First-principles data

h-BN, uniaxial [1-100] strain of +1.5%, laterally clamped | rVV10 | effective mass of electrons 0.55 mₑ
Br4 Li1 V1 (space group I41md) | revPBE (remark: doubtful) | electronic DOS in a window of about ±0.4 eV centered on the Fermi energy 0.506 states/eV per atom | degree of spin polarisation around EF 99.98 %